First-principles data

With PBE, we obtain for a neutral missing titanium atom (VTi) (site 1 of 4) in Ti2NbAlC2 (space group #156) (48-site supercell) a mean outward NN displacement Δr around the defect of 0.046 Å and a largest atomic shift in the host crystal of 0.052 Å.
With PBE+D3(BJ), we obtain for a neutral missing sulfur atom (VS) (site 2 of 3) in Zr2S3Se (space group #156) (24-site supercell) a mean outward NN displacement Δr around the defect of 0.210 Å and a largest atomic shift in the host crystal of 0.604 Å.
Calculations on a neutral missing carbon atom (VC) in Zr4ZnGeC2 (space group #187) (32-site supercell) with PBE yield a mean outward NN displacement Δr around the defect of 0.064 Å and a largest atomic shift in the host crystal of 0.096 Å.
Calculations on a neutral sulfur antisite on the selenium site (SSe) in Cd2SSe (space group #123) (32-site supercell) with PBEsol yield a mean outward NN displacement Δr around the defect of -0.054 Å and a largest atomic shift in the host crystal of 0.056 Å.
With PBE, we obtain for a neutral missing bromine atom (VBr) in sodium bromide (space group #166) (32-atom supercell at +1.5% (111) epitaxial strain) a mean outward NN displacement Δr around the defect of 0.057 Å and a largest atomic shift in the host crystal of 0.057 Å.
Calculations on a neutral missing germanium atom (VGe) (next to 1 Ge and 3 Sn) in SnGeSi (space group #156) (24-site supercell) with r2SCAN yield a mean outward NN displacement Δr around the defect of -0.203 Å and a largest atomic shift in the host crystal of 0.215 Å.
Calculations on a neutral Lu vacancy in LuNi4Sn (space group F-43m) (24-atom cell) with PBE yield a mean outward NN displacement Δr around the defect of -0.083 Å and a largest atomic shift in the host crystal of 0.507 Å.
Calculations on a neutral Ba vacancy in double perovskite Ba2MgWO6 (space group Fm-3m) (30-atom cell) with PBEsol yield a mean outward NN displacement Δr around the defect of 0.041 Å and a largest atomic shift in the host crystal of 0.082 Å.
Calculations on a neutral missing oxygen atom (VO) in LiNiOS (space group #156) (36-site supercell) with PBEsol yield a mean outward NN displacement Δr around the defect of 0.240 Å and a largest atomic shift in the host crystal of 0.394 Å.
With PBEsol, we obtain for a neutral missing selenium atom (VSe) (site 4 of 5) in CdZn4Se5 (space group #8) (30-site supercell) a mean outward NN displacement Δr around the defect of -0.284 Å and a largest atomic shift in the host crystal of 0.668 Å.
With r2SCAN, we obtain for a neutral missing oxygen atom (VO) (next to 5 Mg and 1 Zn) in Mg4ZnO5 (space group #12) (30-site supercell) a mean outward NN displacement Δr around the defect of -0.024 Å and a largest atomic shift in the host crystal of 0.458 Å.
Calculations on a neutral aluminum antisite on the antimony site (AlSb) in In3AlAs3Sb (space group #160) (32-site supercell) with PBEsol yield a mean outward NN displacement Δr around the defect of -0.105 Å and a largest atomic shift in the host crystal of 0.191 Å.